The reaction O-H* + Hf(NO3)4 → O-Hf(NO3)3* + HNO3 at a full inhibitor layer of acetic acid (bound by AcOH + OH* → C2H3O2* + H2O; 3.4 per nm²) on amorphous SiO2 with 4.1 OH per nm² (1.45 nm² cell, gas at 10 Pa) was studied in transition-state theory on r²SCAN+rVV10 (remark: not checked against measurements; one patch of a glass that a learned potential made; the slab has a lower form; with estimated vibrations), where its activation energy for reaction out of the adsorbed state from the Arrhenius equation at 250 °C equals 1.63 eV, its log10 of the prefactor of the reaction from the adsorbed state in s⁻¹ at 250 °C equals 13.1, its decadic logarithm of the rate coefficient in s⁻¹ for reaction out of the adsorbed state at 250 °C equals -2.6, its log kb (base 10, backward reaction, s⁻¹) at 250 °C equals 12.1 and its log10 of the reaction probability per impingement at T = 250 °C equals -8.7.